Computed values

compound & system & functional & remark & result \\
\hline
Ge(111) terminated with one H per outermost Ge atom & etch step I(g) → I (on the site's own Ge), with none of the surface's bonds parted (the first reaction of I• near the Ge-Ge back bond of (*Ge)3GeI), 1.25 nm² cell & rev-vdW-DF2//r²SCAN+rVV10 & r2SCAN+rVV10 missed its lab check on barriers; a barrierless path may exist; a lower path may exist; another bond may react more easily; its electronic state is in doubt; semilocal DFT tends to lower or remove radicals' barriers; the product is barely a minimum; the saddle may be that of another motion & E$_b$,rev 0.02 eV \\
the aqueous cleavage of the In-O bond of In(OH)2(H2O)-OSn(OH)3 (a cluster model of an oxide of In, Ga, Zn or Sn, such as IGZO or ITO) by H3PO4 & 3 further explicit waters, etchant at 1 mol/L, a path on which the metal first binds the new group & ωB97M-V/C-PCM//B3LYP-D4 & this method missed its lab check; the metal has fewer neighbors than in many solids, so may react far more easily than its film; the metal may hold too few waters; ωB97M-V's barriers on metals are below measured ones; forms with a further bridge, which can be much lower, were left out & maximum Gibbs energy rise from the reactants or any minimum to a later transition state at 25 °C 27.0 kJ/mol; base-10 logarithm of the per-bond Eyring rate in s⁻¹ at 25 °C and an etchant concentration of 1 mol L⁻¹ 8.1 \\
individual Ge atom on the (100) surface of Mo & - & PBEsol & - & shortest distance to an Mo atom at the most stable adsorption site 2.58 Å; height h at the preferred adsorption site, above the top atom of the clean surface 1.30 Å; Bader charge in the ground-state adsorption site -0.54 e; unsigned Hirshfeld spin moment of the adatom in its ground-state adsorption site 0.00 μB \\
a shorted capacitor of wurtzite Al0.67Sc0.33N (0001) between Ti-ended TiN(111) electrodes & 8 cation planes thick, ordered alloy with zigzag chains of the rarer cation, rock-salt TiN strained to fit the film, single domain, with 1/3 F added for each outermost cation at its top interface, polarized away from the top interface & r²SCAN+rVV10 & not checked against measurements; the electrode is strained by up to 5.6%; an interface reacted; a band edge is near the Fermi level in r2SCAN+rVV10, so carriers may spill into the film & P$_⊥$ (E = 0, mid-film structure, vs. layered hexagonal) 112.3 μC cm⁻²; D at the film center 116.6 μC cm⁻² \\
gas-phase dissociative electron attachment e⁻ + PMe2(SiMe3) → PMe2⁻ + SiMe3 & - & B2GP-PLYP-D3(BJ)//ωB97X-D3(BJ) & not checked against measurements & 0 K thermochemical threshold energy 2.52 eV \\
gas-phase protolysis WH2Cp2 + HN(CH3)2 → WH(N(CH3)2)Cp2 + H2 & - & PW6B95-D3(BJ)//ωB97X-D3(BJ) & the same calculation in ωB97M-V missed its lab check on activation energies & ΔH‡ (298 K, singlet path, vs. separated reactants) 260.6 kJ/mol \\
amorphous indium gallium zinc oxide with an atomic ratio of In:Ga:Zn = 2:3:1 & O atom (bonded to 1 In, 1 Ga and 1 Zn at 1.83 to 2.09 Å), defect-free, quenched sample 3 & r2SCAN & such values missed their lab check; a learned potential made the glass & ¹⁷O quadrupole coupling constant (C_Q) 4.29 MHz; η (EFG) 0.28 \\
Ge cluster model Ge(GeH$_3$)$_2$(OH)-GeH$_3$ undergoing Ge-Ge oxidation by peroxyacetic acid in water & 3 further explicit waters, etchant at 1 mol/L, one-step oxidation & ωB97M-V/C-PCM//B3LYP-D4 & this method missed its lab check; ωB97M-V's barriers for Ge and SiGe are far above those from measured etch rates & base-10 logarithm of the per-bond Eyring rate in s⁻¹ at 25 °C and an etchant concentration of 1 mol L⁻¹ -8.9 \\